Ga₂ZnCo₃ (P4/mmm) by r2SCAN+rVV10 → electronic DOS in a window of about ±0.4 eV centered on the Fermi energy 0.439 states/eV per atom
ZnCoBa₂N (P4/mmm) by PBEsol → electronic DOS in a window of about ±0.4 eV centered on the Fermi energy 0.613 states/eV per atom
W4Mo5 (I4/mmm) by HSE06 → electronic DOS in a window of about ±0.4 eV centered on the Fermi energy 0.404 states/eV per atom
PtTeSe4 (C2/m), P substituting for Se (2-fold site), 1 in 24 by HSE06+D3(BJ) → electronic DOS in a window of about ±0.4 eV centered on the Fermi energy 0.238 states/eV per atom
AlW₂NbN₄ (Pm), neutral nitrogen-site vacancy (V_N) (site 1 of 4), 32-atom cell by HSE06 (remark: doubtful: the average over energy may be far from the value at the Fermi level itself, and can even change the other way) → electronic DOS in a window of about ±0.4 eV centered on the Fermi energy 0.226 states/eV per atom
Al₃Ag₅ (P4̄m2), gallium atom occupying an aluminum lattice site (Ga_Al) (next to 8 Ag and 4 Al), 1 in 12 by WC → electronic DOS in a window of about ±0.4 eV centered on the Fermi energy 0.281 states/eV per atom
Ag₉Ge₂O₈I (C2/m) by r2SCAN+D3(BJ)-ATM+SOC → electronic DOS in a window of about ±0.4 eV centered on the Fermi energy 0.211 states/eV per atom
γ-MoC (P-6m2), Si substituting for C, 1 in 18 by PBEsol → electronic DOS in a window of about ±0.4 eV centered on the Fermi energy 0.257 states/eV per atom
W₃Nb₄ (R3̄m), molybdenum atom occupying a niobium lattice site (Mo_Nb) (next to 5 Nb and 3 W), 1 in 16 by r2SCAN-L → electronic DOS in a window of about ±0.4 eV centered on the Fermi energy 0.807 states/eV per atom
TaZrHfS₆ (P312), neutral tantalum interstitial (Taᵢ), 27-atom cell by r2SCAN+D3(BJ) → electronic DOS in a window of about ±0.4 eV centered on the Fermi energy 0.335 states/eV per atom
LaMn2SiN (Cmcm), Bi substituting for Mn, 1 in 12 by HSE06 (remark: not the ground state) → electronic DOS in a window of about ±0.4 eV centered on the Fermi energy 0.303 states/eV per atom, spin polarisation near the Fermi level 7.03 %, total spin magnetic moment of the cell 34.42 μ_B, largest local magnetic moment (spin contribution) 3.429 μ_B
Ti₂TaHfSe₈ (Cm) by OFR2 → electronic DOS in a window of about ±0.4 eV centered on the Fermi energy 0.395 states/eV per atom